Task: estimate the PBEsol result for a (11-20)-oriented surface of rhombohedral intermetallic MgYPt4Al2 (R-3m, rhombohedral) (6.4 Å slab).
Answer: E_surf 1.51 J/m2

Task: estimate the rVV10 result for a (100)-oriented surface of tetragonal ordered Mg0.4Zn0.6S (I-4m2, tetragonal) (7.7 Å slab) (remark: doubtful: it includes the strain energy of another functional's geometry).
Answer: E_surf 0.66 J/m2

Task: estimate the MS-PBEl result for a (110)-oriented surface of cubic Rb3Bi (9.5 Å slab) (remark: doubtful: it includes the strain energy of another functional's geometry).
Answer: E_surf 0.20 J/m2

Task: estimate the LDA result for the (11-20) surface of MgCd4S5 (R3m) (8.2 Å film) (remark: doubtful: it includes the strain energy of another functional's geometry).
Answer: E_surf 0.61 J/m2